Computed values

crystal	space group	case	functional	remark	result
clean Ru(0001)	-	reaction HfCl4 → HfCl3* + Cl* at a full inhibitor layer of butylamine (bound by BuNH2 → C4H10N* + ½ H2; 2.5 per nm²), 1.57 nm² periodic slab, gas held at 10 Pa	transition-state theory on optB88-vdW//r2SCAN+rVV10	not checked against measurements; the inhibitors move aside, over an unknown barrier; with estimated vibrations	base-10 logarithm of the reverse rate coefficient in s⁻¹ at 250 °C 10.0; log10 of the fraction of impinging molecules that react at 250 °C -0.9
zinc-blende InP	#216	Si substitutional on P (Si_P), charge -1, atom: In with 1 Si at 2.53 Å and 3 P at 2.58 Å, 2.5 Å from the defect	PBEsol ΔSCF on r2SCAN geometries	such values missed their lab check, which had only other elements; one k-point can split like atoms by about 0.3 eV	In 3d core-level shift relative to the perfect crystal -0.57 eV
D022 Al3Ta	I4/mmm	-	r2SCAN+rVV10	-	relative change in optimized cell volume vs. vdW-DF2-B86R (rev-vdW-DF2) -1.6 %
AlF/Mo(110) adsorption system	-	-	optB88-vdW//rev-vdW-DF2	the same calculation in rev-vdW-DF2 missed its lab check	energy of adsorption (negative = exothermic) -2.49 eV; E_form (ref. Al(s), HF(g), H2(g)) -2.64 eV
Mo5Si3	I4/mcm	jump of one host Mo atom into a neighboring Mo vacancy, 2.72 Å jump with fractional vector 0.2, -0.2, 0, from the 16k Mo site to an equivalent one	r2SCAN + a wind-force scattering model	this method missed its lab check; the calculated sign isn't robust; its sign is often wrong in transition metals	electron-wind coefficient K = Z*_wind ρ for current along the jump (negative for a push along the electron flow) 45 μΩ·cm
cubic Y2O3	-	Cl substitutional on O (Cl_O)	HSE06 hybrid DFT	a lower state may be missing; the carriers may be the host's own; a charge may not be stable; the host's gap may be too narrow; this method missed its lab check	(−/0) charge transition level above the VBM 5.50 eV; (−/0) charge transition level below the CBM 0.16 eV
fluorinated wurtzite ZnO(10-10) with 11.9 F/nm²	-	reaction Zn* + 2 F* + 2 SiCl4(g) → Zn vacancy + ZnCl2(g) + 2 SiFCl3(g) at a top Zn atom (originally bonded to 4 F and 1 O), cell area 1.34 nm²	RPBE//r2SCAN+rVV10	r2SCAN+rVV10 missed its lab check on which materials etch; the surface is metastable, as it has a lower form	ΔE_overall per atom removed -0.74 eV
the gas-phase dissociative ionization e⁻ + NEt3 → CH3CH2N(CH2CH2)CH2CH3 + H⁺ + 2 e⁻	-	parent molecule: triethylamine	CCSD(T)//ωB97X-D3(BJ)	-	reaction threshold energy from thermochemistry at 0 K 17.88 eV
indium-doped wurtzite AlN (33.3% of cation sites)	-	(0001) film, equibiaxial strain +1%, one SQS realization, cell contents Al32In16N48	DFT-LDA	not checked against measurements	lattice parameter a 3.252 Å; cell length c 5.162 Å
Ta-doped W(110) (one substitutional Ta in the topmost layer)	-	-	RPBE on rescaled rev-vdW-DF2 geometries	the same calculation in rev-vdW-DF2 missed its lab check on pure metals	reaction energy ΔE for host + Ta(s) → Ta-substituted host + W(s) -0.63 eV; seg. energy (ref. like site at depth 4.4 Å, negative favors this site) -0.15 eV
product complex of the gas-phase ligand exchange Al(CH3CH(CH3)O)(CH3)2 + Zn(C2H5)2 → Al(C2H5)(CH3)2 + Zn(CH3CH(CH3)O)(C2H5)	-	singlet spin state	ωB97X-D3(BJ)	-	S − S(separated reactants) at 298 K and 1 bar -210.8 J/(mol K); r_C–Zn (extra reactant–reactant bond) 2.17 Å; MBO(C–Zn) for the additional bond between reactants 1 and 2 0.54; Hirshfeld group charge Q of the atoms originating from the first reactant -0.05 e
InGaZnO4 (amorphous, low density, 5.53 g/cm³)	-	Ga atom (bonded to 5 O; 2.69 Å from the defect) at interstitial H (charge +1; as a hydroxyl; nearest metals Zn at 2.5 Å, In at 2.6 Å, Zn at 2.6 Å, Ga at 2.7 Å and Zn at 2.9 Å)	LAK on r2SCAN geometries	such values missed their lab check; a learned potential made the glass; the structure isn't a minimum in HSE06; includes a lasting rearrangement of the glass	⁷¹Ga NMR quadrupolar coupling parameter C_Q 18.8 MHz
4H-SiC	#186	Au interstitial (Au_i), total magnetic moment 1 μB for q = 0 and 0 μB for q = -1, metastable configuration at q = 0	HISS	one charge is never the lowest (negative U); such barriers missed their lab check, and real ones can be far lower	classical barrier for electron capture at charge state 0 (configuration-coordinate diagram) 0.32 eV; E_b (Marcus), electron capture, q = 0 0.21 eV; Marcus activation energy for hole capture by the defect in charge state -1 2.01 eV
Ce-doped tetragonal ZrO2 (P42/nmc) with 12.5% of the cation sites substituted	-	-2% biaxial strain relative to the polar phase's (111) plane, lowest-energy orientation for this phase, one Zr28Ce4O64 SQS cell	r2SCAN+rVV10	-	Q_Bader(Ce), mean 2.41 e; Q_Bader(Zr), mean 2.69 e; Q_Bader(O), mean -1.33 e
model native oxide of Cu: Cu2O(100), bridging OH coverage 5.6 per nm²	-	reaction Ru(EtCp)2 → C14H17Ru* + H* (by C-H scission; Ru(EtCp)2 = bis(ethylcyclopentadienyl)ruthenium) at a full inhibitor layer of acetic acid (bound by AcOH + OH* → C2H3O2* + H2O; 5.6 per nm²), supercell area of 1.43 nm²	HSE06-D3(BJ)//r2SCAN+rVV10	not checked against measurements; its electronic state is in doubt; other bonds change too	reaction energy from the separated reactants to the adsorbed products 2.49 eV
fcc Ir	#225	diffusion of Ir-site Re via Ir vacancies, path: the lowest for long-range travel	r2SCAN meta-GGA	-	migration energy ΔE_m 3.30 eV
gaseous Cr(CO)2	-	name: dicarbonylchromium	ωB97X-D3(BJ)	-	Cr Hirshfeld charge 0.29 e; lowest CO ligand charge (Hirshfeld) -0.27 e; most positive carbonyl ligand charge (Hirshfeld) -0.02 e; integrated spin density on the Cr atom (Hirshfeld partitioning) 4.07; minimum Hirshfeld spin population on a single CO ligand -0.40; maximum net Hirshfeld spin population (α − β) on one metal-bound CO 0.34
*CH2CHO → *CH2CO + *H over Cu(111)	-	-	harmonic transition-state theory on rev-vdW-DF2	this method missed its lab check on barriers	decadic logarithm of the forward rate coefficient in s⁻¹ at 200 °C 4.3; decadic logarithm of the forward rate coefficient in s⁻¹ at 300 °C 6.0; decadic logarithm of the forward rate coefficient in s⁻¹ at 400 °C 7.3; log10 of the backward rate constant in site⁻¹ s⁻¹ at 300 °C and unit coverages 9.5
amorphous SiO2 surface with an OH density of 4.1 nm⁻²	-	reaction [C6H5O3P]H* + MoCl5 → [C6H5O3P]MoCl4* + HCl at a full inhibitor layer of phenylphosphonic acid (bound by PhPO3H2 + OH* → PC6H6O3* + H2O; 3.4 per nm²), supercell area of 1.45 nm²	rev-vdW-DF2//r2SCAN+rVV10	not checked against measurements; from a constrained structure, not a true saddle; one patch of a glass that a learned potential made; the products lie above the transition state; the slab has a lower form	E_TS relative to the separated reactants 0.08 eV
single Mo atom on free-standing monolayer 1H-MoTe2 with one Te of the top layer substituted by O	-	-	RPBE on r2SCAN+rVV10 geometries	not checked against measurements	permeation barrier across the sheet, referenced to the lowest-energy site 3.51 eV
the reaction ScCp3* + H* → ScCp2* + CpH* on Al/Sc-terminated Al3Sc(111)	-	-	RPBE//rev-vdW-DF2	only an estimate, as no saddle converged	energy barrier measured from the isolated adsorbed reactants 1.73 eV
amorphous indium gallium zinc oxide with an atomic ratio of In:Ga:Zn = 3:2:1	-	O atom (neighbours Ga at 1.92 Å (which has 5 O), In at 2.17 Å (6 O), In at 2.20 Å (5 O), In at 2.32 Å (5 O)), undefected host, quenched structure no. 1	r2SCAN meta-GGA	not checked against measurements; a learned potential made the glass	initial-state O 1s core-level binding energy shift relative to the O average in the defect-free film 0.04 eV
SiFI3(a) → SiI3(a) + F(a) on the Si-terminated (110) face of Mo3Si	-	-	harmonic transition-state theory on rev-vdW-DF2	this method missed its lab check on barriers	decadic logarithm of the forward rate coefficient in s⁻¹ at 200 °C -3.8; decadic logarithm of the forward rate coefficient in s⁻¹ at 300 °C -0.8; decadic logarithm of the forward rate coefficient in s⁻¹ at 400 °C 1.3; log10 of the backward rate constant in site⁻¹ s⁻¹ at 300 °C and unit coverages -1.4; log10 of the probability of reaction per surface impingement from the gas at 300 °C 0.0
MFM capacitor at V = 0 (film: Pca21 Hf0.5Zr0.5O2 (001), both electrodes: Mo (110))	-	MFM stack with abrupt interfaces, single-domain ordered-alloy FE of 6 cation layers, BCC molybdenum strained to the FE lattice, P counted from nonpolar cubic fluorite	TASK on r2SCAN+rVV10 geometries	not checked against measurements; the film is so thin that its interfaces distort its middle	out-of-plane E-field in the film (negative if depolarizing) -1.2 MV/cm
zinc-blende Si0.5Ge0.5	-	Hg substitutional on Si (Hg_Si), ordered alloy, lowest-energy configuration for each charge state	r2SCAN meta-GGA	the spin is unsure; not checked against measurements	lowest principal value of the force dipole tensor at defect charge q = 0 (positive when it dilates the crystal) 2.9 eV; middle principal value of the elastic dipole tensor P_ij at q = 0 (positive = expands the crystal) 3.9 eV; maximum eigenvalue of the elastic dipole tensor P_ij for q = 0 (positive = expansive) 10.7 eV
scission of the Si-N bond of SiF3-N(SiH3)2 (a Si3N4 model cluster) by HF2⁻ in aqueous solution	-	extra explicit waters: 3, etchant: 1 M, mechanism: associative, path: alternative to the lowest found	ωB97M-V/SMD//B3LYP-D4	this method missed its lab check; rough, as a constrained structure stands in for a saddle; ωB97M-V's Si-N barriers are far below those from measured etch rates	Gibbs free energy barrier at 25 °C (largest rise from the reactants or any preceding minimum) 34.4 kJ mol⁻¹
Si-I	-	Ru interstitial (Ru_i), charge -1, spin 1/2, about D2d symmetry, nucleus: Si with 4 Si at 2.31 to 2.38 Å and 1 Ru at 2.44 Å, 2.44 Å from the atom with the most spin, mean of 4 alike	DD-PBE0 on HSE06 geometries	-	spin density integrated over the atom's Voronoi cell 0.062 electrons
t-phase Hf0.5Zr0.5O2 (P42/nmc) with 12.5% La (cation-site basis) and 3.12% compensating O vacancies (O-site basis)	-	fully relaxed, single Hf14Zr14La4O62 SQS	r2SCAN+rVV10	the tetragonal cell is distorted, and is tetragonal only on average	effective coordination number of O 3.3; average bond length of O 2.162 Å
polar orthorhombic (Pca21) HfO2	-	(001) film at +1% biaxial strain	r2SCAN meta-GGA	not checked against measurements	lattice parameter a 5.299 Å; b lattice parameter 5.080 Å; cell length c 5.030 Å
diamond-cubic Ge	#227	Bi at a substitutional site (Bi_Ge), charge state +1	PBEsol (partly with r2SCAN force constants) + T-matrix	not checked against measurements; the host's gap nearly or wholly closes in this functional	phonon frequency at the scattering resonance 1.5 THz
gas-phase reaction Ru(C2Me2)(CO)4 → Ru(CO)4 + butyne	-	C2Me2: 2-butyne, butyne: 2-butyne	a collision-limit estimate on r2SCAN-D4//PBE0-D3(BJ)	not checked against measurements	log10 k_∞ (s⁻¹), upper bound, 200 °C 6.5; log10 k_∞ (s⁻¹), upper bound, 300 °C 8.6; log10 k_∞ (s⁻¹), upper bound, 400 °C 10.1
the aqueous cleavage of the Ge-Ge bond of GeF3-GeH3 (a cluster model of germanium) by water	-	3 further explicit waters, in pure water, associative path	PBE0-D3(BJ)/SMD//B3LYP-D4	this method missed its lab check; in ωB97M-V/SMD it lies below a neighboring minimum, so is no barrier from that side	free energy of the second transition state (formation of the Ge–O bond) relative to the isolated reactants at 25 °C 33.0 kJ mol⁻¹